Formula & Symmetry & Theory & Result & experiment \\
\hline
Ir1 Pb2 Zr6 & P-62m, No. 189 & r²SCAN & density 9.43 g/cm³; energy above competing phases -5 meV/atom; cohesive energy 5.69 eV/atom; states at Fermi level 0.92 per eV per atom & - \\
alpha-MoO3 & Pnma & r²SCAN & density 4.60 g/cm³; cohesive energy 5.58 eV/atom & density = 4.692 g/cm³ (molybdite, orthorhombic, 294 K), cohesive energy = 5.5367 eV per atom (rhombic, 0 K) \\